DFT results

r²SCAN run on Na2BaO (P4/nmm) finished: volume = 29.3 Å³ per atom
r²SCAN run on Mo₃GeSi₅ (Fmm2, orthorhombic), spin-orbit: if heavy finished: phonon-limited resistivity at 300 K along the best direction in r2SCAN, with any correction for spin-orbit coupling = 12.53 μΩ cm, ratio of the highest to the lowest resistivity by direction in r2SCAN, with any correction for spin-orbit coupling = 1.44, phonon-limited resistivity at 77 K by Ziman's formula in r2SCAN, with any correction for spin-orbit coupling = 1.16 μΩ cm, rise of the phonon-limited resistivity with temperature at 300 K in r2SCAN, with any correction for spin-orbit coupling = 0.427 % per K, Drude lifetime of the electrons at 300 K in r2SCAN, with any correction for spin-orbit coupling = 62.0 fs, plasma energy in r2SCAN, with any correction for spin-orbit coupling = 2.25 eV
r2SCAN+rVV10 with independent particles and HSE06's gap run on KIn₃S₅ (potassium indium sulfide) (R32, rhombohedral) finished: Abbe number = 13.1
PBEsol+U run on CuVMoO₆ (copper vanadium molybdenum oxide) (C2, monoclinic) finished: electronic permittivity = 10.46, lowest optical vibration = 73 cm⁻¹, highest vibration at Γ, with the longitudinal shift = 974 cm⁻¹, largest principal Born charge of Mo = 10.09 e, largest principal refractive index = 3.59
Boltzmann equation in PET-MAD, on a structure that the potential relaxed and DFT didn't run on Cu₉Cd₃SnAs₃S₁₃ (R3, rhombohedral), temperature: 300 finished: share of the lattice thermal conductivity that is tunnelling between modes at 300 K by the Boltzmann equation in a learned potential = 41.07 %, share of the heat-carrying phonons' scattering that is by four-phonon collisions at 300 K by the Boltzmann equation in a learned potential = 19.5 %, free path beyond which half of the heat is carried at 300 K by the Boltzmann equation in a learned potential = 18.6 nm, lattice thermal conductivity along a at 300 K by the Boltzmann equation in a learned potential = 0.54 W/(m K), lattice thermal conductivity along b at 300 K by the Boltzmann equation in a learned potential = 0.54 W/(m K), lattice thermal conductivity along c at 300 K by the Boltzmann equation in a learned potential = 0.63 W/(m K)
HSE06 run on AlSbSe₃ (Cmc2₁, orthorhombic) finished: computed band gap = 1.93 eV
HSE06 run on tungsten dinitride (Fd3̄m, cubic) finished: magnetic moment = 0.00 μB per atom
r²SCAN run on RhSn₃ intermetallic (Cmce, orthorhombic) finished: phonon-limited resistivity at 300 K = 30.0 μΩ cm
r2SCAN+U run on K₂FeGeO₄ (I4̄, tetragonal) finished: magnetic moment = 0.00 μB per atom
r²SCAN run on SrMg₂Pd₂ intermetallic (I4/mmm, tetragonal) finished: volume = 22.1 Å³ per atom
HSE06 run on yttria (R3̄, rhombohedral), temperature: 300 finished: lattice thermal conductivity along c at 300 K by the Boltzmann equation in HSE06 = 10.56 W/(m K); vs experiment: Y2O3 (Ia-3): thermal conductivity = 13.5 W/(m K) (approximate value)
Meep, on r2SCAN run on PaPtGa intermetallic (F4̄3m, cubic) finished: wire-grid extinction ratio at 365 nm = 26.3 dB, wire-grid transmittance at 365 nm = 65 %